compound; system; theory; remark; thermodynamic transition level ε(0/-1) relative to the 4H-SiC valence band maximum [eV]; ε(0/-1) relative to the conduction band minimum of 4H-SiC, measured downward [eV]; (0/-1) charge transition level above the a-SiO2 VBM [eV]; E_c − E(0/-1), amorphous SiO2 [eV]
C interstitial near the interface of SiO2 on the (0001) and (000-1) faces of 4H-SiC, model 3; 3.6 Å into the 4H-SiC from interface 2, the C face, (000-1), of 4H-SiC against SiO2, bonded to 1 C + 3 Si at charge +2, bonded to 1 C + 3 Si at charge -2; HSE06; "one site in one model; includes a wider rearrangement of the stack; its depth differs with its charge; this method missed its lab check"; 1.64; 1.49; 4.33; 3.14